Calculated properties

r²SCAN+rVV10 gives Sr2CuSi (R3m) a magnetization M of 0.00 Bohr magnetons per atom. r2SCAN gives the (130) surface plane of Zr₂Mn₂FeAl (Cmcm) an E_vac − EF of 4.13 eV. OFR2 predicts that TiAg₃ (P6₃/mmc) has a magnetization M of 0.00 Bohr magnetons per atom. r²SCANh gives Rb₄La₄Ta₇TcO₂₈ (Cm) a V/N of 15.2 Å^3/atom. HSE06 with spin-orbit coupling predicts that SiS (Cmcm) has a HSE06 direct–fundamental gap difference including SOC of 0.12 eV and a SOC-induced band gap narrowing (HSE06) of 0.00 eV. r2SCAN predicts that PbHf₃O₈ (P2) has a modulus of rigidity of 71 GPa and a Young modulus of 188 GPa. r²SCAN+U predicts that Na2Ni7O14 (R-3) has a V/N of 11.6 Å^3/atom. r²SCAN+rVV10 gives HgVO3 (P-1) a formation energy per atom of -1.87 eV per atom. RPBE gives TiNb2S6 (P63/mcm) (remark: on (0001)) an areal double-layer capacitance Cdl from DFT-RPBE of 11.0 μF/cm² and a zero-charge potential calculated with the RPBE functional of 1.28 V. r2SCAN predicts that the (111) surface plane of ordered K₀.₁₂₅Na₀.₈₇₅ (Fm3̄m) has a specific surface energy of 0.18 J/m^2. r²SCANh predicts that Ga32As8P23N (I222) has a formation energy per atom of -0.51 eV per atom. r2SCAN gives CuAl₂VN₄ (Pmn2₁) a modulus of rigidity of 84 GPa and a Young modulus of 220 GPa. HSE06 predicts that KGdSiO₄ (Pnma) has a computed E_gap of 5.71 eV. the study of a defect (r²SCAN, against HSE06's band edges, with one trapped carrier's self-interaction removed) gives zinc-site lithium (Li_{Zn}) in ordered MgCd₀.₅Zn₃.₅TeO₈ (C222₁) a dopant defect formation energy with EF at the centre of the gap of 0.85 eV. r²SCAN+rVV10 gives ordered WTe₀.₅Se₁.₅ (P6₃/mmc) a V/N of 22.0 Å^3/atom. r²SCAN+rVV10 gives AlAsO4 (P21/c) a formation energy per atom of -2.24 eV per atom. Measurements on AlAsO4 (P3121) find a formation enthalpy of -2.4721 eV/atom (298.15 K).